Calculated properties

| Crystal | Space group | Case | Functional | Remark | Bulk modulus B [GPa] | measured |
|---|---|---|---|---|---|---|
| Ca3AsClBr2 | No. 123 | - | DFT-r2SCAN | - | 39 | - |
| Nb4Hf | No. 12 | - | PET-OMAD-S (machine-learned potential) | - | 133 | - |
| Zn4SSe2Te | No. 115 | - | DFT-PBEsol | - | 64 | - |
| In2BeSiN4 | No. 121 | - | DFT-PBEsol | - | 169 | - |
| TaCo4Al3 | P4/mmm | - | MACE-MPA-0 (machine-learned potential) | - | 194 | - |
| W7Ta | No. 139 | - | DFT-PBEsol | - | 310 | - |
| Nb3Ti3Ge4 | No. 38 | - | SevenNet-l3i5 (machine-learned potential) | - | 141 | - |
| Cu2PbTe3 | Imm2 | at 2 GPa | PET-OMat-S (machine-learned potential) | - | 53 | - |
| V9Mo4 | R-3m | - | PET-OMat-S (machine-learned potential) | - | 198 | - |
| CuCoBa2N | No. 123 | - | PET-OMat-S (machine-learned potential) | - | 57 | - |
| Pb3H4Br2 | P-3m1 | - | DFT-PBEsol | - | 13 | - |
| ScP | No. 194 | - | DFT-r2SCAN | - | 101 | - |
| Ti3Pt12Cu | P4/mmm | on the lattice of Mn3Pt12Cu | DFT-r2SCAN | - | 261 | - |
| NbCu3Se3Te | No. 160 | - | DFT-PBEsol | - | 40 | - |
| LiNiMg2 | No. 225 | - | DFT (LDA) | - | 71 | - |
| BiLa2Te | No. 67 | - | PET-MAD-S 1.6 (machine-learned potential) | - | 48 | - |
| CdPb2S3 | No. 139 | - | DFT-PBEsol | - | 57 | - |
| ordered TiGa0.75Al0.25 | No. 25 | - | DFT-r2SCAN | - | 125 | - |
| CuCo2Al3 | I4/mmm | - | DFT-HSE06 | - | 174 | - |
| CuAuMn | No. 107 | - | PET-OMat-S (machine-learned potential) | - | 121 | - |
| In6BAs7 | No. 160 | - | MACE-MPA-0 (machine-learned potential) | - | 55 | - |
| Heusler SnNi2Lu | No. 225 | - | N12 | - | 125 | - |
| SnIn6Ag | No. 123 | - | MACE-MPA-0 (machine-learned potential) | - | 39 | - |
| InAu5 | No. 123 | - | PET-OMat-S (machine-learned potential) | - | 108 | - |
| Al2MnCr | No. 123 | - | DFT-PBEsol | - | 146 | - |
| Ti2Nb3CrN6 | P3m1 | - | MACE-MPA-0 (machine-learned potential) | - | 281 | - |
| Al2In4Sb3As3 | No. 156 | - | PET-MAD-S 1.6 (machine-learned potential) | - | 52 | - |
| NiPd4Co4 | No. 139 | - | EAM (force field) | - | 181 | - |
| CoNiPt2 | P-6m2 | - | DFT-r2SCAN | - | 230 | - |
| FeSi2 | No. 139 | - | MACE-MPA-0 (machine-learned potential) | doubtful: the cell is unstable against strain in DFT | 161 | FeSi2 (Cmce): bulk modulus = 243.5 GPa |
| Al2W5Ti | No. 115 | - | EAM (force field) | - | 254 | - |
| Li4FeAs2 | Immm | - | DFT-PBEsol | - | 14 | - |